| compound | functional | remark | adsorption energy from the free atom (negative if bound) [eV] |
|---|---|---|---|
| lone Cu adatom on the Ga-alloyed Al(111) surface, with Ga in 25% of top-layer sites | RPBE | the same calculation in r2SCAN+rVV10 missed its lab check on metal adatoms; the adatom is metastable, as it's lower once it enters or rearranges the surface; the added element's arrangement is assumed | -2.458 |
| single As adatom on uncoated GaAs(110) | DFT-PBEsol | not checked against measurements | -2.287 |
| V adatom on Ir(111) | r²SCAN+rVV10 | this method missed its lab check on metal adatoms | -5.192 |
| a single Re adatom on Au(111) | r²SCAN+rVV10 | this method missed its lab check on metal adatoms | -3.056 |
| lone Co adatom on the Cr-alloyed Ta(110) surface, with Cr in 25% of top-layer sites | r²SCAN+rVV10 | this method missed its lab check on metal adatoms; functionals disagree on its spin; the added element's arrangement is assumed | -4.567 |
| Pb adatom on Cu(110) | r²SCAN+rVV10 | this method missed its lab check on metal adatoms | -3.993 |
| one adsorbed Mn atom on a (0001)-oriented Ti substrate compressed by 3% along both in-plane directions | RPBE | the same calculation in r2SCAN+rVV10 missed its lab check on metal adatoms; the adatom is metastable, as it's lower once it enters or rearranges the surface; probably depends on the cell's size; functionals disagree on its spin; the clean slab's structure differs between functionals | -2.888 |
| lone Ni adatom on bare wurtzite ZnO(10-10) | DFT-PBEsol | the same calculation in r2SCAN+rVV10 missed its lab check on metal adatoms; the adatom is metastable, as it's lower once it enters or rearranges the surface | -2.850 |
| a single Al adatom on bare monoclinic HfO2(-111) | DFT-PBEsol | the same calculation in r2SCAN+rVV10 missed its lab check on metal adatoms | -2.489 |
| Sb/c-TaN(100) (single adatom, clean distorted surface) | r²SCAN+rVV10 | not checked against measurements; the slab's magnetism may be an artefact; a soft, vacancy-free slab, unlike the real crystal | -3.067 |
| single Pd adatom on uncoated InAs(110) | HSE06+D3(BJ)//r²SCAN+rVV10 | the same calculation in r2SCAN+rVV10 missed its lab check on metal adatoms; the adatom is metastable, as it's lower once it enters or rearranges the surface; it lies within the top layers, so is no ordinary adatom | -3.202 |
| one adsorbed Ag atom on a (110)-oriented W substrate compressed by 1.5% along both in-plane directions | r²SCAN+rVV10 | this method missed its lab check on metal adatoms | -3.155 |